Calculated properties

Formula, Symmetry, Method, Result
orthorhombic TcCd₇As₁₆, I222, r2SCAN+rVV10, computed band gap 0.45 eV
monoclinic MgCl₂·2H₂O(1 1 0), C2/m, r2SCAN+rVV10, surface energy 0.22 J/m2